| Compound | System | Functional | Indium-115 quadrupole coupling constant eQV_zz/h [MHz] | N↑ − N↓ in the atom's Voronoi cell [electrons] |
|---|---|---|---|---|
| c-In₂O₃ | Oᵢ-Ti(In) associate, charge +2, spin 1/2, on the In site with 6 O at a mean 2.19 Å, about C1 symmetry, nucleus: In with 6 O at 2.08 to 2.29 Å, 3.21 Å from the atom with the most spin | PBEsol on HSE06 geometries | 166 | -0.001 |